(101) face of alpha-cristobalite SiO$_{2}$ carrying 4.9 hydroxyls per square nanometre as single silanols, intact adsorbed HfCp2Me2, surface coverage 0.61 nm⁻² by r²SCAN on r²SCAN+rVV10 geometries => change in the vacuum energy level from the adsorbate-free to the adsorbate-covered surface -0.04 eV
amorphous HfO$_{2}$ bearing 6.7 OH groups per square nanometer, Br atom (in Br3Si; bonded to Si; one of 3 alike) of reacted SiBr4 (split into Br3Si (on O) and Br (on Hf)), surface coverage 0.84 nm⁻² by HSE06 ΔSCF on r²SCAN+rVV10 geometries (remark: not checked against measurements; one small patch, and a learned potential made the glass; other products may be lower) => Br 3d5/2 core-level shift (CLS) from the line of Br bound to Si in gas-phase SiBr$_{4}$ -2.02 eV
amorphous ternary oxide containing indium and zinc in a mole ratio of 1 to 5, O atom (bonded to 4 Zn; 3.46 Å from the defect) at an O vacancy holding two H (charge +2; as one H on metal and a hydroxyl; the missing O was bonded to 4 Zn; nearest metals Zn at 1.7 Å, Zn at 2.0 Å, Zn at 2.2 Å, Zn at 2.6 Å and In at 3.1 Å) by r2SCAN meta-GGA (remark: such values missed their lab check; a learned potential made the glass; includes a lasting rearrangement of the glass) => ¹⁷O quadrupolar coupling constant C_Q -1.18 MHz, EFG asymmetry parameter η 0.49
N substituting for Si near the interface between Si$_{4}$O$_{5}$N$_{2}$ and Si(001), at a depth of 3.9 Å in the Si from interface 1 by TASK (remark: one site in one model; shallow levels aren't counted) => stable charge state q for E$_{F}$ = E$_{V}$ (Si) 0.00 e, charge state of lowest formation energy at the Si conduction band minimum -1 e
intermediate of the gas-phase ligand exchange Zr(N(CH3)2)4 + SiH2Cl2 → Zr(N(CH3)2)3Cl + SiH2ClN(CH3)2, spin singlet, original and newly formed bonds coexisting by ωB97M-V//ωB97X-D3(BJ) (remark: not checked against measurements) => 298 K enthalpy referenced to the isolated reactants -59.7 kJ mol⁻¹
beta-Ga$_{2}$O$_{3}$ (No. 12), Os on the Ga site (Os$_{\mathrm{Ga}}$), on Ga bonded to 6 O at 2.00 Å on average, magnetization 2 μB per cell at charge +1 and 1 μB per cell at charge 0 by HISS (remark: such values missed their lab check) => Franck–Condon energy E$_{FC}$ in final charge state +1, from the ground-state geometry of initial charge state 0 0.90 eV, Huang–Rhys factor on the q = +1 potential energy surface, starting from the q = 0 structure 14, effective mode energy in charge state +1, one-dimensional +1/0 configuration coordinate 56 meV, Franck–Condon energy E$_{FC}$ in final charge state 0, from the ground-state geometry of initial charge state +1 0.88 eV, Huang–Rhys factor on the q = 0 potential energy surface, starting from the q = +1 structure 15, effective mode energy in charge state 0, one-dimensional +1/0 configuration coordinate 54 meV
amorphous ternary oxide containing indium and zinc in a mole ratio of 1 to 2, O atom (bonded to 1 In and 3 Zn at 1.90 to 2.26 Å), no defects, quench #6 by LAK on r²SCAN geometries (remark: such values missed their lab check; a learned potential made the glass) => ¹⁷O quadrupolar coupling constant C_Q -2.01 MHz
clean W(110), ordered monolayer of C6H6O (R-OH → RO* + ½ H2, R = phenyl), 3.54 molecules/nm², 1 per cell by r²SCAN+rVV10 on rev-vdW-DF2 geometries (remark: this kind of calculation missed its lab check; such changes were mostly too negative) => change in work function after coating (Δφ) -1.20 eV
amorphous ternary oxide containing gallium and zinc in a mole ratio of 2 to 1, O atom (bonded to 1 Ga and 2 Zn; 2.92 Å from the defect) at an O vacancy holding one H (charge -1; as H on metal; the missing O was bonded to 3 Ga; nearest metals Ga at 1.2 Å, Ga at 1.8 Å, Ga at 2.8 Å, Ga at 2.9 Å and Zn at 3.5 Å) by HSE06 on r²SCAN geometries (remark: such values missed their lab check; a learned potential made the glass; metals trap two of the electrons) => ¹⁷O quadrupolar coupling constant C_Q 4.55 MHz
amorphous In-Ga-Zn oxide (In:Ga:Zn = 2:1:2), O atom (bonded to 1 Ga and 2 Zn; 3.97 Å from the defect) at interstitial H (charge -1; as a hydroxyl; nearest metals Zn at 2.5 Å, In at 2.8 Å, In at 3.0 Å, In at 3.1 Å and Zn at 3.2 Å) by r2SCAN meta-GGA (remark: such values missed their lab check; a learned potential made the glass; metals trap two of the electrons, and in HSE06 such forms are almost never as stable as charge +1) => ¹⁷O quadrupolar coupling constant C_Q 4.31 MHz, EFG asymmetry parameter η 0.38
bare Si(111)-(2×2) surface with adatoms, reaction GeH3Cl(g) → GeH3* + Cl* (dissociative adsorption; GeH3 goes to the Si rest atom and Cl to the Si adatom) at an adatom and the nearest rest atom (bare Si and bare Si), 1.54 nm² supercell by r²SCAN+rVV10 => zero-point vibrational contribution to the activation energy out of the adsorbed precursor state -0.03 eV, ZPE correction to the apparent activation barrier, measured from the separated reactants -0.02 eV, ZPE(adsorbed state before reaction) − ZPE(separated reactants) 0.01 eV, ZPE contribution to the overall reaction energy, from the separated reactants to the product 0.03 eV
monoclinic HfO2(001) on amorphous SiO2, Hf atom (bonded to 5 O at 1.97 to 2.29 Å; 1.9 Å from the defect's centre; 1.1 Å into the monoclinic HfO2 from the interface) at an O vacancy (charge +1; spin moment 1 μB; 0.7 Å into the monoclinic HfO2 from the interface) in a stack by r²SCAN ΔSCF on HSE06 geometries (remark: atoms' shifts narrowly missed their lab check; one small model of the interface; the mean of any spin-split line; the frozen core made Hf's shifts 21% too large in test molecules) => Hf 4f chemical shift relative to the same atom in the absence of the defect 0.25 eV